Relaxed structures from a DFT study of one Kr atom in amorphous Al2SiO5

They can include metastable forms, forms that only their symmetry keeps from distorting, and reference structures, such as a clean host or a free molecule. Many lattices were held, and may come from another functional. Learned potentials proposed many of the starting structures, and made any amorphous part.

A cell of the film with one added Kr (28 Al, 1 Kr, 70 O and 14 Si atoms), relaxed in r2SCAN+rVV10:
113
Lattice="10.927 -0.2138 -0.2099 -0.2138 11.1289 -0.0588 -0.2099 -0.0588 11.3736" pbc="T T T"
O 2.778 0.035 0.026
O 4.141 9.037 0.083
O 3.771 4.456 0.217
O 9.601 4.725 0.201
Al 5.701 8.329 0.166
Al 8.366 3.469 0.258
O 10.673 2.094 0.421
O 6.86 4.368 0.394
Al 1.189 1.071 0.649
Si 2.451 5.186 0.836
Si 3.031 9.863 0.836
Al 5.281 3.72 0.939
O 2.599 6.802 0.874
Si 1.161 7.616 0.899
Al 6.817 1.079 1.217
Al 6.542 6.054 1.199
O 1.62 9.119 1.195
O 8.272 2.074 1.395
O 8.227 6.622 1.479
O 2.228 2.059 1.628
Al 9.727 5.785 1.62
O 8.627 9.378 1.633
O 0.044 0.202 1.821
O 6.102 7.795 1.81
Al 9.941 1.577 1.922
O 5.665 2.29 1.894
O 0.412 6.791 2.155
O 6.233 10.849 2.159
O 5.395 5.081 2.255
O 3.635 10.211 2.288
O 2.24 4.74 2.398
Al 7.756 8.089 2.382
Si 9.787 10.122 2.41
Al 1.729 3.064 2.901
O 9.383 4.778 2.968
Si 4.973 10.498 3.088
O 9.206 0.358 3.156
O -0.055 2.88 3.262
O 10.382 9.12 3.446
Al 1.696 6.189 3.589
Al 5.784 2.242 3.679
O 4.746 0.775 3.944
Si 10.365 4.016 3.957
Al 4.946 5.336 3.972
O 7.962 7.724 4.05
O 7.377 1.905 4.222
O 5.269 9.385 4.247
O 2.523 2.46 4.332
O 3.438 6.249 4.273
O 1.789 10.601 4.271
O 4.933 3.554 4.491
O 0.823 4.972 4.469
Si 8.413 0.729 4.572
Al 2.993 0.754 4.565
O 1.522 7.704 4.551
Al 0.764 9.32 4.745
O 6.051 6.165 4.986
O 7.406 10.59 5.07
O 9.637 3.593 5.301
Si 7.368 7.003 5.338
O 9.647 1.024 5.547
Al 3.659 2.908 5.605
Al 2.94 7.471 5.593
Si 6.134 9.773 5.596
O 3.566 1.228 6.22
O 8.346 6.242 6.343
O 6.838 8.419 6.283
Si 9.936 2.401 6.359
O 0.223 9.49 6.399
O 2.795 9.052 6.481
O 5.202 10.466 6.654
O 3.554 3.968 6.856
O 0.555 2.65 7.034
O 3.136 6.535 7.029
Al 3.921 -0.089 7.368
Si 1.426 9.329 7.423
O 8.816 2.514 7.472
Si 3.311 5.196 7.805
Al 7.518 8.584 8.023
Al 8.437 6.124 8.085
O 2.027 10.74 8.088
O 9.113 7.958 8.372
O 6.192 2.089 8.47
Al 1.161 3.162 8.549
O 6.844 7.05 8.525
Al 7.662 3.005 8.598
O 1.098 8.306 8.615
O 7.17 10.181 8.563
O 2.123 4.683 8.821
O 7.4 4.735 8.804
Kr 4.333 8.434 8.806
O 10.034 5.693 8.891
O 4.507 5.017 8.985
O 4.258 0.453 9.115
Al 10.601 7.417 9.107
O 2.51 2.324 9.353
Al 6.074 5.791 9.426
O -0.236 3.233 9.565
Al 2.312 0.553 9.684
Si 5.416 1.437 9.686
Al 3.485 3.705 9.92
O 8.349 2.557 10.143
Si 7.349 10.48 10.134
O 0.603 0.792 10.24
Al 9.934 1.518 10.169
Al 10.493 4.551 10.181
O 8.95 0.038 10.509
O 4.811 2.637 10.633
O 6.383 0.594 10.793
O 6.783 9.214 10.908
O 5.7 6.563 10.971
O -0.062 7.481 11.05
O 1.055 4.788 11.255

A cell of the film with one added Kr (28 Al, 1 Kr, 70 O and 14 Si atoms), relaxed in r2SCAN+rVV10:
113
Lattice="10.927 -0.2138 -0.2099 -0.2138 11.1289 -0.0588 -0.2099 -0.0588 11.3736" pbc="T T T"
O 1.249 4.913 -0.05
O 2.829 0.131 0.048
Al 5.65 8.366 0.059
O 3.752 4.499 0.222
Al 8.355 3.541 0.317
O 9.607 4.778 0.3
O 6.834 4.417 0.406
O 10.671 2.127 0.468
Al 1.2 1.129 0.703
Si 3.066 9.85 0.671
Al 5.258 3.754 0.932
Si 2.453 5.233 0.887
O 2.599 6.852 0.918
Si 1.15 7.647 0.93
O 1.622 9.171 1.046
Al 6.826 1.116 1.249
Al 6.494 6.114 1.179
O 8.258 2.14 1.441
O 8.178 6.664 1.504
O 8.675 9.401 1.627
O 2.217 2.144 1.674
Al 9.71 5.876 1.698
O 6.05 7.883 1.732
O 0.068 0.256 1.894
O 5.631 2.311 1.861
Al 9.922 1.626 1.956
O 3.744 10.019 2.125
O 5.342 5.148 2.226
O 0.425 6.883 2.245
O 6.253 10.882 2.193
Al 7.699 8.167 2.343
Si 9.79 10.167 2.448
O 2.254 4.803 2.461
Al 1.68 3.131 2.951
Si 4.95 10.471 3.041
O 10.803 2.749 3.084
O 9.387 4.932 3.104
O 9.166 0.394 3.159
O 10.385 9.204 3.52
Al 5.648 2.24 3.628
Al 1.687 6.25 3.701
O 4.634 0.753 3.843
Al 4.874 5.395 3.933
Si 10.347 4.08 4.04
O 7.936 7.843 4.024
O 7.264 1.911 4.159
O 4.702 3.567 4.337
O 5.238 9.415 4.253
O 1.934 10.446 4.305
O 2.355 2.388 4.385
O 3.424 6.353 4.353
O 0.851 4.963 4.526
Al 2.954 0.727 4.592
Si 8.343 0.784 4.554
O 1.479 7.699 4.774
Al 0.748 9.329 4.83
O 6.058 6.238 4.861
O 7.365 10.65 5.09
Si 7.348 7.089 5.3
O 9.638 3.653 5.405
O 9.578 1.108 5.523
Al 3.51 2.93 5.595
Si 6.098 9.818 5.598
Al 2.973 7.552 5.74
O 3.561 1.242 6.229
Kr 6.62 3.821 6.324
O 8.31 6.344 6.347
O 6.805 8.464 6.267
Si 9.943 2.411 6.42
O 0.233 9.561 6.476
O 3.375 4.131 6.718
O 2.836 9.137 6.702
O 5.177 10.474 6.684
O 0.569 2.654 7.068
O 3.341 6.693 7.202
Al 3.654 10.992 7.325
O 8.911 2.449 7.623
Si 1.393 9.405 7.551
Si 3.327 5.255 7.822
Al 7.393 8.611 8.043
Al 8.404 6.192 8.105
O 1.959 10.839 8.15
O 6.665 7.082 8.452
O 8.986 7.973 8.479
O 6.258 2.083 8.584
Al 1.153 3.241 8.571
O 7.12 10.228 8.565
Al 7.704 3.043 8.675
O 1.01 8.399 8.738
O 2.136 4.758 8.844
O 7.463 4.809 8.93
O 4.544 4.925 8.946
O 10.019 5.746 8.914
O 4.253 0.46 9.126
Al 10.515 7.47 9.198
O 2.511 2.385 9.336
Al 6.043 5.802 9.419
O -0.208 3.313 9.628
Al 2.314 0.637 9.719
Si 5.404 1.432 9.735
Al 3.485 3.732 9.937
Si 7.344 10.515 10.134
Al 9.944 1.578 10.203
O 8.381 2.621 10.221
Al 10.478 4.63 10.245
O 0.614 0.855 10.3
O 8.944 0.083 10.498
O 4.779 2.642 10.661
O 6.372 0.595 10.847
O 5.64 6.587 10.937
O 6.797 9.211 10.874
O -0.144 7.447 11.138
O 3.887 9.004 11.113

A cell of the film (28 Al, 70 O and 14 Si atoms), relaxed in r2SCAN+rVV10:
112
Lattice="10.927 -0.2138 -0.2099 -0.2138 11.1289 -0.0588 -0.2099 -0.0588 11.3736" pbc="T T T"
O 1.283 4.7 0.01
Al 5.726 8.306 0.042
O 2.971 0.131 0.083
O 9.635 4.754 0.108
O 3.804 4.404 0.236
Al 8.446 3.473 0.31
O 10.672 2.091 0.478
O 6.948 4.363 0.493
O 2.619 6.771 0.745
Si 3.151 9.816 0.662
Al 1.227 1.072 0.776
Al 5.345 3.756 0.947
Si 2.501 5.154 0.876
Si 1.208 7.612 0.853
O 1.671 9.138 0.891
Al 6.822 1.071 1.182
Al 6.597 6.083 1.199
O 8.296 2.036 1.425
Al 9.815 5.955 1.411
O 8.283 6.774 1.354
O 2.263 2.077 1.72
O 6.099 7.846 1.741
O 5.652 2.284 1.85
O 8.563 9.611 1.841
O 0.045 0.263 1.999
Al 9.961 1.627 2.017
O 6.199 10.87 2.132
O 0.537 6.891 2.204
O 3.726 9.897 2.174
O 5.415 5.112 2.273
Al 7.74 8.172 2.335
O 2.341 4.792 2.473
Si 9.767 10.242 2.649
O 9.461 4.897 2.742
Al 1.78 3.115 2.971
Si 4.958 10.418 3.036
O -0.007 2.989 3.238
O 9.351 0.537 3.489
Al 5.659 2.2 3.626
O 10.362 9.152 3.591
Al 1.738 6.273 3.672
O 4.633 0.708 3.826
Si 10.357 4.155 3.811
Al 4.935 5.328 3.992
O 7.945 7.646 3.966
O 5.322 9.379 4.241
O 7.218 1.9 4.253
O 1.868 10.5 4.306
O 2.459 2.417 4.423
O 3.47 6.308 4.378
O 4.843 3.522 4.488
O 0.785 5.074 4.482
Al 2.979 0.721 4.598
O 1.557 7.733 4.725
Si 8.312 0.862 4.774
Al 0.769 9.317 4.855
O 9.465 3.698 5.04
O 6.089 6.08 5.006
O 7.444 10.592 5.117
Si 7.396 6.96 5.29
Si 6.185 9.725 5.606
Al 3.627 2.867 5.671
Al 2.987 7.515 5.751
O 9.15 1.379 6.058
O 6.915 8.357 6.225
O 3.595 1.154 6.25
O 8.396 6.199 6.276
Si 9.749 2.86 6.381
O 0.248 9.535 6.501
O 5.224 10.346 6.683
O 3.31 4.004 6.827
O 2.831 9.088 6.751
O 0.386 2.981 6.959
O 3.114 6.604 7.2
Al 3.69 10.864 7.324
O 8.807 3.636 7.473
Si 1.369 9.346 7.612
Si 3.235 5.202 7.862
Al 8.684 5.678 7.904
Al 7.263 8.395 8.081
O 1.99 10.752 8.223
O 6.317 2.114 8.432
Al 1.178 3.179 8.474
O 5.92 7.438 8.495
O 7.276 10.081 8.532
O 8.757 7.518 8.553
Al 7.61 3.237 8.698
O 0.851 8.37 8.78
O 2.075 4.69 8.912
O 7.287 4.987 8.878
O 10.24 5.555 8.85
O 4.469 4.93 8.962
O 4.336 0.435 9.061
Al 10.402 7.317 9.222
O 2.524 2.313 9.278
Al 5.886 5.983 9.341
Si 5.491 1.424 9.62
O -0.179 3.095 9.553
Al 2.371 0.584 9.764
Al 3.502 3.661 9.933
O 8.395 2.618 10.13
Si 7.408 10.438 10.088
Al 9.999 1.467 10.235
Al 10.595 4.425 10.186
O 0.679 0.746 10.399
O 8.997 0.025 10.466
O 4.876 2.625 10.569
O 6.45 0.58 10.739
O 6.88 9.192 10.925
O 5.664 6.505 10.998
O 3.98 8.983 11.114
O -0.225 7.343 11.191

A cell of the film (28 Al, 70 O and 14 Si atoms), relaxed in r2SCAN+rVV10:
112
Lattice="10.927 -0.2138 -0.2099 -0.2138 11.1289 -0.0588 -0.2099 -0.0588 11.3736" pbc="T T T"
O 2.836 0.109 0.037
O 1.247 4.853 -0.044
Al 5.665 8.343 0.069
O 3.762 4.468 0.242
O 9.594 4.759 0.238
Al 8.356 3.511 0.29
O 6.835 4.387 0.411
O 10.671 2.116 0.456
Al 1.205 1.105 0.695
Si 3.083 9.841 0.679
Si 2.452 5.202 0.885
O 2.606 6.819 0.889
Si 1.166 7.629 0.918
Al 5.266 3.73 0.964
O 1.645 9.149 1.054
Al 6.823 1.107 1.228
Al 6.504 6.083 1.186
O 8.269 2.111 1.421
O 8.193 6.653 1.467
Al 9.729 5.863 1.63
O 2.23 2.111 1.668
O 6.06 7.853 1.74
O 8.662 9.395 1.656
O 0.065 0.236 1.876
O 5.655 2.3 1.908
Al 9.938 1.613 1.954
O 3.756 10.037 2.132
O 0.44 6.859 2.222
O 6.272 10.872 2.175
O 5.375 5.107 2.278
Al 7.713 8.129 2.35
O 2.274 4.78 2.463
Si 9.797 10.155 2.454
Al 1.726 3.101 2.955
O 9.405 4.871 2.995
Si 4.982 10.459 3.041
O 9.204 0.393 3.184
O -0.067 2.931 3.284
O 10.407 9.18 3.509
Al 5.737 2.223 3.689
Al 1.731 6.224 3.689
O 4.699 0.735 3.875
Si 10.361 4.071 3.976
Al 4.945 5.329 4.013
O 7.934 7.741 4.018
O 7.332 1.918 4.243
O 5.273 9.38 4.234
O 1.935 10.485 4.297
O 2.485 2.422 4.378
O 3.468 6.283 4.381
O 4.889 3.533 4.52
O 0.836 4.985 4.513
Al 3.007 0.732 4.594
Si 8.387 0.762 4.591
O 1.558 7.71 4.712
Al 0.788 9.322 4.802
O 6.096 6.13 4.995
O 7.398 10.606 5.067
O 9.602 3.64 5.299
Si 7.384 7.018 5.329
O 9.603 1.075 5.583
Si 6.133 9.774 5.584
Al 3.612 2.897 5.654
Al 3.01 7.519 5.73
O 3.587 1.202 6.248
O 6.852 8.43 6.259
Si 9.899 2.463 6.375
O 8.37 6.294 6.358
O 0.263 9.504 6.452
O 2.866 9.111 6.698
O 5.204 10.422 6.67
O 3.358 4.083 6.772
O 0.518 2.709 7.045
O 3.305 6.664 7.209
Al 3.674 10.931 7.318
O 8.788 2.606 7.49
Si 1.41 9.36 7.54
Si 3.291 5.235 7.844
Al 7.415 8.602 8.039
Al 8.396 6.156 8.101
O 1.966 10.795 8.147
O 6.177 2.132 8.507
O 6.658 7.096 8.46
O 8.994 7.946 8.479
Al 7.642 3.053 8.639
Al 1.146 3.219 8.551
O 7.142 10.222 8.557
O 1.02 8.349 8.721
O 7.374 4.792 8.827
O 2.098 4.743 8.865
O 10.003 5.709 8.916
O 4.503 4.928 8.975
O 4.261 0.428 9.111
Al 10.521 7.432 9.186
O 2.506 2.361 9.321
Al 6.005 5.811 9.395
O -0.229 3.262 9.597
Al 2.314 0.608 9.707
Si 5.395 1.432 9.696
Al 3.475 3.705 9.953
Si 7.345 10.506 10.128
Al 9.941 1.55 10.204
O 8.351 2.601 10.172
Al 10.489 4.582 10.22
O 0.615 0.828 10.295
O 8.948 0.064 10.501
O 4.775 2.612 10.666
O 6.383 0.605 10.806
O 5.647 6.564 10.943
O 6.793 9.212 10.877
O -0.13 7.43 11.128
O 3.903 8.985 11.13

A cell of the film with one added Kr (28 Al, 1 Kr, 70 O and 14 Si atoms), relaxed in r2SCAN+rVV10:
113
Lattice="11.0109 -0.311 -0.2286 -0.3067 11.0118 0.2055 -0.2306 0.2105 10.8225" pbc="T T T"
Si 9.366 2.623 0.073
O 7.934 6.256 0.1
O 1.291 3.627 0.317
O 9.747 4.289 0.346
O 7.799 2.267 0.365
Al 2.634 6.56 0.537
O 1.606 0.852 0.622
O 0.929 9.411 0.735
Al 0.04 7.908 0.772
O 10.345 1.835 1.012
O 5.49 1.035 1.129
Al 4.096 9.553 1.125
O 3.62 7.872 1.159
Al 0.375 4.803 1.337
O 1.005 6.437 1.291
O 7.695 -0.145 1.442
O 3.436 5.236 1.419
Si 7.125 1.389 1.552
Al 1.09 2.269 1.653
O 6.108 6.624 1.655
O 9.766 7.515 1.728
Al 8.011 6.803 1.878
Si 1.288 10.519 1.929
O 3.013 2.574 2.095
O 3.019 10.614 2.093
O 5.415 9.131 2.248
Al 4.103 1.2 2.271
Si 3.698 4.058 2.496
Al 4.761 7.398 2.466
O 5.249 3.743 2.683
O 0.74 3.861 2.74
O 7.879 8.467 2.737
Si 6.887 9.744 2.692
O 1.064 0.807 2.877
O 7.259 2.058 2.97
Al 9.709 8.649 3.141
O 0.88 9.358 3.149
O 8.231 5.649 3.176
O 9.572 10.306 3.63
Si 10.862 0.474 3.846
O 4.897 1.17 3.802
O 3.82 7.168 3.862
O 10.263 1.936 3.952
Al 6.093 2.906 3.976
O 3.092 4.407 3.996
O 6.599 10.406 4.108
Al 0.219 3.651 4.415
Si 8.511 4.95 4.565
O 10.323 7.797 4.561
Al 1.083 8.4 4.57
Si 5.635 0.001 4.71
O 10.165 4.685 4.662
Al 2.927 6.009 4.726
O 1.32 6.667 4.84
O 7.398 3.865 5.004
Kr 6.384 7.71 5.087
O 4.268 9.871 5.27
O 5.069 3.27 5.42
O 0.601 0.581 5.546
Al 10.648 6.308 5.531
O 1.436 3.397 5.699
Al 3.336 3.558 5.829
O 6.297 0.821 5.89
O 8.692 5.999 5.885
O 1.692 9.195 6.055
O 3.478 5.416 6.303
Al 3.419 9.097 6.537
Al 6.241 3.718 6.668
O 3.064 1.988 6.797
O 10.188 2.2 6.823
Al 0.951 2.085 6.897
O 6.351 5.554 6.945
Al 0.484 10.258 6.912
Si 7.847 6.161 7.305
O 0.143 7.165 7.286
O 7.413 2.604 7.459
Al 4.646 6.045 7.524
O 10.008 9.654 7.501
Al 6.672 0.678 7.55
O 4.224 7.84 7.571
O 1.596 0.392 7.831
Si 8.972 2.162 7.838
O 4.817 3.969 7.834
O 7.695 7.652 7.753
Si 3.439 0.851 7.918
O 3.457 10.23 7.899
O 8.487 0.543 8
O 6.125 9.969 8.195
O 5.146 1.221 8.361
O 8.457 5.234 8.45
O 1.118 2.637 8.744
Si 9.333 10.387 8.772
Al 0.551 6.866 8.901
Al 7.156 8.75 8.928
Al 4.647 9.281 8.95
O 0.267 5.149 9.082
O 9.312 2.734 9.303
O 2.821 4.508 9.344
O 10.628 0.26 9.395
Si 4.397 4.161 9.38
O 3.069 1.17 9.52
Si 1.287 4.032 9.524
O 5.03 5.7 9.539
Al 1.263 1.027 9.643
O 2.023 7.26 9.748
O 8.483 9.435 9.736
O 10.252 7.064 9.854
O 5.766 8.162 9.871
Al 9.036 5.788 9.972
Al 4.75 1.283 10.141
O 4.859 3.05 10.376
O 4.382 10.358 10.422
Al 5.952 6.653 10.715

A cell of the film with one added Kr (28 Al, 1 Kr, 70 O and 14 Si atoms), relaxed in r2SCAN+rVV10:
113
Lattice="11.0109 -0.311 -0.2286 -0.3067 11.0118 0.2055 -0.2306 0.2105 10.8225" pbc="T T T"
Si 9.361 2.612 0.053
O 7.932 6.241 0.059
O 1.305 3.661 0.314
O 9.722 4.283 0.299
O 7.807 2.229 0.374
O 1.63 0.873 0.621
Al 2.576 6.572 0.571
Al -0.018 7.929 0.743
O 0.875 9.435 0.739
O 10.364 1.859 0.996
O 5.499 1.032 1.137
Al 4.053 9.522 1.127
Al 0.33 4.802 1.324
O 0.933 6.448 1.287
O 3.528 7.861 1.269
O 3.419 5.272 1.454
Si 7.136 1.347 1.56
Al 1.105 2.29 1.649
O 6.109 6.558 1.624
O 7.394 10.818 1.623
O 9.697 7.564 1.695
Al 7.983 6.772 1.856
Si 1.3 10.532 1.927
O 3.013 2.601 2.082
O 3.031 10.635 2.071
O 5.415 9.054 2.156
Al 4.096 1.218 2.257
Si 3.699 4.073 2.503
Al 4.781 7.337 2.456
Si 6.834 9.699 2.65
O 5.252 3.757 2.667
O 0.718 3.881 2.74
O 7.795 8.402 2.837
O 1.088 0.834 2.877
O 7.248 2.032 2.975
O 8.265 5.633 3.15
Al 9.631 8.619 3.145
O 1.002 9.386 3.152
O 9.608 10.303 3.507
Si 10.871 0.46 3.819
O 4.808 1.204 3.827
O 10.259 1.919 3.946
Al 6.101 2.929 3.957
O 3.1 4.413 4.008
O 4.166 7.061 4.008
O 6.425 10.453 3.972
Al 0.203 3.642 4.415
O 10.375 7.776 4.504
Si 8.515 4.997 4.574
Al 1.119 8.451 4.568
Si 5.533 -0.005 4.686
O 10.175 4.708 4.698
Al 3.036 6.025 4.752
O 1.436 6.727 4.811
O 7.425 3.881 4.999
O 4.212 9.817 5.221
O 5.09 3.28 5.404
O 0.545 0.519 5.541
O 1.434 3.371 5.679
Al -0.29 6.623 5.723
Al 3.342 3.551 5.8
O 8.645 6.103 5.846
Kr 7.989 9.219 5.836
O 6.226 0.73 5.902
O 1.691 9.195 6.096
O 3.469 5.383 6.344
Al 3.423 9.093 6.549
Al 6.268 3.731 6.639
O 3.1 2.01 6.791
O 10.197 2.196 6.808
O 6.32 5.619 6.817
Al 0.956 2.101 6.91
Al 0.515 10.263 6.957
Si 7.808 6.158 7.285
O 0.166 7.147 7.263
O 7.418 2.55 7.403
Al 4.662 6.062 7.51
Al 6.676 0.664 7.551
O 4.237 7.854 7.579
O 10.152 9.582 7.695
O 1.609 0.446 7.824
Si 8.977 2.136 7.816
O 4.905 3.958 7.841
Si 3.469 0.881 7.918
O 3.472 10.255 7.889
O 8.521 0.506 7.981
O 7.609 7.525 8.018
O 6.14 9.979 8.292
O 5.165 1.225 8.382
O 8.447 5.151 8.358
O 1.121 2.671 8.739
Al 0.547 6.888 8.895
Si 9.371 10.394 8.851
Al 4.632 9.294 8.973
O 0.277 5.171 9.078
Al 7.144 8.767 9.072
O 9.281 2.723 9.282
O 2.847 4.511 9.316
O 10.628 0.341 9.432
Si 4.425 4.159 9.361
O 3.078 1.218 9.51
Si 1.307 4.062 9.519
O 5.04 5.714 9.495
Al 1.276 1.07 9.646
O 10.219 7.061 9.82
O 2.005 7.286 9.774
O 8.501 9.464 9.822
Al 9.01 5.764 9.888
O 5.713 8.195 9.966
Al 4.751 1.294 10.157
O 4.866 3.068 10.39
O 4.311 10.361 10.429
Al 5.951 6.634 10.687

A cell of the film with one added Kr (28 Al, 1 Kr, 70 O and 14 Si atoms), relaxed in r2SCAN+rVV10:
113
Lattice="11.0109 -0.311 -0.2286 -0.3067 11.0118 0.2055 -0.2306 0.2105 10.8225" pbc="T T T"
Si 9.382 2.571 -0.077
O 9.854 4.247 0.058
Al 6.264 6.489 0.058
O 1.387 3.597 0.23
O 7.825 2.146 0.31
O 8.012 6.288 0.3
O 1.588 0.814 0.58
Al 2.721 6.52 0.59
O 0.908 9.378 0.738
Al 0.049 7.863 0.825
O 10.385 1.839 0.88
O 5.457 0.961 1.095
Al 0.429 4.761 1.201
Al 4.094 9.508 1.182
O 1.037 6.4 1.264
O 3.634 7.825 1.342
Si 7.087 1.301 1.503
O 3.394 5.183 1.527
Al 1.115 2.253 1.592
O 7.376 10.801 1.649
O 6.18 6.696 1.809
O 9.823 7.468 1.849
Si 1.269 10.505 1.905
O 3.02 2.514 2.087
Al 8.034 6.862 2.07
O 2.994 10.584 2.094
Al 4.106 1.144 2.278
Kr 8.601 3.932 2.347
O 5.411 9.162 2.342
Si 3.71 3.981 2.523
Al 4.836 7.423 2.629
O 0.732 3.852 2.657
O 1.049 0.812 2.833
O 5.25 3.632 2.761
O 7.928 8.518 2.803
Si 6.907 9.74 2.767
O 7.127 1.848 2.986
Al 9.736 8.655 3.223
O 0.87 9.367 3.151
O 9.576 10.327 3.636
O 8.077 6.158 3.687
Si 10.87 0.495 3.818
O 4.844 1.073 3.84
O 10.263 1.955 3.901
O 3.082 4.324 4.012
Al 6.06 2.764 4.077
O 4.102 7.062 4.111
O 6.651 10.304 4.224
Al 0.204 3.687 4.354
Al 1.114 8.414 4.559
O 10.191 4.76 4.661
Si 8.518 5.06 4.733
Al 2.958 5.953 4.712
O 10.382 7.846 4.66
O 1.387 6.689 4.785
Si 5.343 10.932 4.938
O 7.442 3.871 5.058
O 4.335 9.759 5.29
O 0.615 0.585 5.507
O 5.07 3.264 5.525
O 1.394 3.36 5.645
Al 3.273 3.488 5.761
Al -0.286 6.654 5.834
O 6.277 0.843 5.857
O 1.734 9.229 6.002
O 8.86 5.948 6.12
O 3.391 5.291 6.294
Al 3.423 9.049 6.534
O 6.338 5.77 6.57
O 10.148 2.146 6.721
Al 6.307 3.839 6.657
O 3.036 1.972 6.784
Al 0.915 2.052 6.841
Al 0.478 10.226 6.851
Al 4.651 6.049 7.248
Si 7.73 6.379 7.227
O 0.334 7.253 7.308
O 7.375 2.598 7.421
O 7.57 7.922 7.409
O 9.994 9.642 7.42
Al 6.6 0.693 7.532
O 4.21 7.773 7.536
Si 8.929 2.099 7.721
O 1.57 0.357 7.786
O 8.439 0.494 7.917
Si 3.381 0.802 7.893
O 3.415 10.169 7.906
O 5.13 4.392 8.018
O 6.024 10.009 8.233
O 5.069 1.213 8.319
O 8.064 5.557 8.565
O 1.079 2.6 8.684
Si 9.307 10.344 8.692
Al 7.103 8.775 8.813
Al 0.653 6.873 8.934
O 0.371 5.149 8.968
Al 4.596 9.212 8.974
O 9.273 2.704 9.162
O 2.897 4.41 9.19
O 10.579 0.224 9.341
Si 1.359 4.004 9.426
O 3.016 1.092 9.499
Si 4.476 4.25 9.523
Al 1.215 0.995 9.602
O 8.466 9.36 9.635
O 2.124 7.25 9.804
O 5.804 8.071 9.803
O 10.295 7.051 9.859
Al 8.981 5.88 9.986
Al 4.688 1.218 10.107
O 4.914 5.615 10.233
O 4.858 2.952 10.312
O 4.332 10.265 10.442

A cell of the film with one added Kr (28 Al, 1 Kr, 70 O and 14 Si atoms), relaxed in r2SCAN+rVV10:
113
Lattice="11.0109 -0.311 -0.2286 -0.3067 11.0118 0.2055 -0.2306 0.2105 10.8225" pbc="T T T"
O 7.936 6.218 -0.014
Si 9.353 2.65 0.09
O 9.717 4.311 0.349
O 7.799 2.261 0.392
O 1.314 3.75 0.392
O 1.737 0.935 0.522
Al 2.541 6.612 0.555
O 0.852 9.487 0.638
Al -0.034 7.972 0.711
O 10.373 1.865 0.987
O 5.476 1.113 1.125
Al 4.068 9.539 1.094
O 3.54 7.881 1.207
O 0.904 6.487 1.287
O 7.622 -0.183 1.391
Al 0.301 4.847 1.423
O 3.388 5.322 1.467
Si 7.112 1.367 1.558
Al 1.126 2.298 1.604
O 6.107 6.557 1.553
O 9.645 7.56 1.617
Al 7.964 6.738 1.792
Si 1.338 10.531 1.839
O 3.062 10.672 2.011
O 2.994 2.647 2.119
O 5.401 9.06 2.134
Al 4.077 1.258 2.255
Al 4.785 7.334 2.401
Si 3.682 4.128 2.52
Si 6.813 9.698 2.642
O 1.101 0.803 2.749
O 5.238 3.808 2.655
O 0.649 3.839 2.795
O 7.73 8.364 2.821
O 7.251 2.05 2.976
O 1.115 9.357 3.039
O 8.298 5.605 3.081
Al 9.542 8.584 3.062
O 9.519 10.309 3.095
Si 10.881 0.241 3.639
O 4.804 1.238 3.815
Al 6.132 3.011 3.931
O 3.065 4.484 4.021
O 4.254 7.042 3.973
O 6.407 10.449 3.975
O 10.481 1.685 4.179
O 10.33 7.798 4.416
Al 0.207 3.567 4.478
Si 8.543 5.035 4.538
Si 5.51 0.022 4.671
O 10.202 4.706 4.674
Al 3.022 6.144 4.729
Al 1.02 8.766 4.651
O 1.466 6.936 4.78
O 7.465 3.91 4.975
O 4.171 9.852 5.188
O 0.185 10.653 5.268
O 5.13 3.398 5.36
Al -0.188 6.665 5.6
O 1.465 3.437 5.769
Al 3.391 3.645 5.782
O 8.606 6.167 5.76
Kr 8.168 9.454 5.799
O 6.175 0.75 5.916
O 3.481 5.49 6.328
O 1.722 9.123 6.303
Al 6.275 3.816 6.626
Al 3.442 9.152 6.565
O 3.338 2.056 6.688
O 10.147 2.462 6.819
O 6.325 5.679 6.824
Al 0.491 10.29 6.949
Al 0.858 2.409 7.098
Si 7.839 6.234 7.223
O 0.093 7.06 7.217
O 7.408 2.611 7.382
Al 6.775 0.703 7.52
Al 4.678 6.161 7.492
O 1.323 0.738 7.556
O 4.282 7.954 7.61
Si 3.783 1.032 7.81
Si 8.953 2.257 7.838
O 4.876 3.999 7.823
O 10.216 9.558 7.799
O 3.538 10.397 7.836
O 8.601 0.593 7.939
O 7.649 7.63 7.909
O 8.463 5.218 8.3
O 6.198 10.038 8.268
O 5.334 1.308 8.447
O 1.131 2.823 8.827
Al 0.497 6.968 8.858
Al 4.687 9.368 8.949
Si 9.422 10.456 8.88
Al 7.201 8.815 9.037
O 0.192 5.258 9.194
O 3.103 1.246 9.305
O 9.247 2.804 9.312
Si 4.379 4.24 9.335
O 2.811 4.662 9.323
O 10.657 0.448 9.43
O 5.028 5.78 9.445
Al 1.315 1.142 9.546
Si 1.291 4.209 9.617
Al 9.068 5.754 9.85
O 10.182 7.138 9.787
O 1.95 7.337 9.76
O 8.501 9.567 9.836
O 5.767 8.257 9.936
Al 4.718 1.345 10.17
O 4.74 3.128 10.376
O 4.31 10.42 10.404
Al 5.972 6.676 10.621
